DFT results

ScVGe in I4/mmm (no spin) was studied in DFT (r2SCAN), where its D_calc equals 5.48 g/cm³, its cohesive energy equals 4.84 eV atom⁻¹ and its DOS(EF) equals 1.051 per eV per atom.
Within r2SCAN+rVV10, Na₄Ge₂Se₅ in P-1 is found to have a shear modulus of 18 GPa and a modulus of elasticity in tension of 44 GPa.